First-principles data

According to DFT (r2SCAN), Fe3Ni2Rh2 [C2/m] has a Fe 3d PDOS at E_F (states/eV/Fe atom) of 0.58, a Ni 3d PDOS at E_F (states/eV/Ni atom) of 0.84 and a Rh 4d PDOS at E_F (states/eV/Rh atom) of 0.51.
At the DFT (r2SCAN) level, TaNbPd4 [Pmmm] shows an electronic density of states N(E_F) with SO coupling of 0.59 per eV per atom.
According to r2SCAN+U, In2UBr2Cl4 [C2/m] has an In-site V_zz of -1.56 ×10²¹ V/m², an asymmetry parameter η of the In EFG tensor of 0.72, a magnitude of the In quadrupole coupling constant of 29.1 MHz, a highest-frequency In NQR line of 4.64 MHz, a Br-site V_zz of 12.2 ×10²¹ V/m² and an asymmetry parameter η of the Br EFG tensor of 0.67.
According to r2SCAN+rVV10, K4RhSbCl12 [P4/mmm] has a nearest-neighbour Rh–Cl distance of 2.35 angstrom, a nearest-neighbour Sb–Cl distance of 2.38 angstrom and a nearest-neighbour K–Cl distance of 3.22 angstrom.